Simulation summary

formula  system  theory  nearest-neighbour distance from the molecule's P to surface H [Å]
Ge(100) (2×1) reconstructed surface with every dimer atom capped by one H  (tert-butyl)phosphine adsorbed, 1.28 nm² periodic slab model  r²SCAN+rVV10  2.98